Calculations on the Er₃Si₅(112̄1)/Si(001) contact with HSE06 hybrid DFT (remark: an idealized interface; the same calculation in r2SCAN failed its lab check) yield an n-type Schottky barrier ΦBn of 0.77 eV and a Schottky barrier height for holes of 0.38 eV.
With HSE06+SOC, we obtain for InAs0.0625P0.9375/In0.75Ga0.25As0.375P0.625 on In0.5Ga0.5As(001) a conduction band lineup (In₀.₇₅Ga₀.₂₅As₀.₃₇₅P₀.₆₂₅ measured from InAs₀.₀₆₂₅P₀.₉₃₇₅) of -0.088 eV, a valence band lineup (InAs₀.₀₆₂₅P₀.₉₃₇₅ measured from In₀.₇₅Ga₀.₂₅As₀.₃₇₅P₀.₆₂₅) of -0.164 eV, a theoretical band gap Eg of InAs₀.₀₆₂₅P₀.₉₃₇₅ of 1.313 eV and a theoretical band gap Eg of In₀.₇₅Ga₀.₂₅As₀.₃₇₅P₀.₆₂₅ of 1.061 eV.
With r2SCAN+rVV10, we obtain for HfSe₂ monolayer contacted by Nb₂CS₂ an unrelaxed work of adhesion of 0.277 J m⁻², an interlayer distance of 3.316 Å, a WF of the contact of 5.791 eV and a vacuum level with the sheet relative to that without it of -0.118 eV.
With r2SCAN+rVV10, we obtain for orthorhombic NiSi(111) deposited on rhombohedral KPrS₂(101̄4) a shortest nearest-neighbor distance across the interface of 2.18 Å and an interface dipole (ID) of 1.18 eV.
With r2SCAN meta-GGA, we obtain for a crystalline Os/a-Al₂O₃ stack, with 7 O/nm² at the interface (remark: a learned potential made the glass) a work function of the separated electrode of 6.091 eV and an unrelaxed W_sep of 1.141 J m⁻².
With r2SCAN+rVV10, we obtain for an Ag(111) coating on V₂C(110) a separation work of 2.46 J m⁻², a W_adh (upper limit 2 × metal surface energy) of 2.46 J m⁻², a contact angle (CA) of 10 ° and an interfacial distance of 2.03 Å.
Calculations on a film of Hf₂Ga₃ on CdS(0001̄) with r2SCAN with HSE06 band edges (remark: this method failed its lab check) yield an electron Schottky barrier of 0.83 eV and a hole Schottky barrier of 1.33 eV.
Calculations on La in place of Ni at the interface of NiSi0.5Ge0.5(10-1) on Si0.5Ge0.5(111) (1.88×10¹⁴ per cm²) with r2SCAN meta-GGA (remark: another sort of site lies lower; a lone dopant may differ; an idealized interface; this method failed its lab check) yield an E(solute at interface) − E(solute in bulk NiSi₀.₅Ge₀.₅) of -3.36 eV and a ΔSBH for electrons (doped − undoped) of 0.02 eV.
Calculations on I-42m Cu2CdSnTe4(101) on R-3m RbErO2(0001) with r2SCAN+rVV10 with HSE06 band edges (remark: 4f levels left out) yield a valence band lineup (Cu₂CdSnTe₄ measured from RbErO₂) of 0.51 eV and a conduction band lineup (Cu₂CdSnTe₄ measured from RbErO₂) of -4.07 eV.
With r2SCAN+rVV10, we obtain for P-1 Fe3Al2Si3(001) on Fm-3m SnTe(110) an ideal work of separation (W_sep) of 1.80 J m⁻², a shortest nearest-neighbor distance across the interface of 2.59 Å and an interface dipole (ID) of -0.08 eV.
With r2SCAN with HSE06 band edges, we obtain for Mo3Ga on InAs(001) (remark: this method failed its lab check) an electron Schottky barrier of -0.43 eV and a hole Schottky barrier of 0.68 eV.
With r2SCAN with HSE06 band edges, we obtain for a film of Mg₂Y on 4H-SiC(0001̄) (remark: this method failed its lab check) an electron Schottky barrier of 1.57 eV and a hole Schottky barrier of 1.57 eV.
Calculations on Pmc21 ScAlN2(100) [wurtzite (11-20)] on Pnma SrZnO2(001) with r2SCAN+rVV10 with HSE06 band edges yield a valence band lineup (ScAlN₂ measured from SrZnO₂) of 1.69 eV and a conduction band lineup (ScAlN₂ measured from SrZnO₂) of 2.04 eV.
With r2SCAN+rVV10, we obtain for orthorhombic LaLuO₃(100) deposited on cubic VN(100) (remark: an idealized interface; this method failed its lab check) an inverse interfacial capacitance density at fixed ionic positions of 0.6 m²/F and an interface contribution to EOT (frozen ions) of 0.2 Å.
Calculations on Cl-doped Ru at 400 K with r2SCAN meta-GGA yield a grain-boundary segregation free energy ΔG_seg of -1.812 eV, a segregation energy at the most favorable site of -2.035 eV and a volume increase per atom of solute in solid solution of 3.781 Å^3.
Calculations on a film of IrGa on α-Ga₂O₃(112̄0) with r2SCAN with HSE06 band edges (remark: this method failed its lab check) yield an electron Schottky barrier of 0.49 eV and a hole Schottky barrier of 4.14 eV.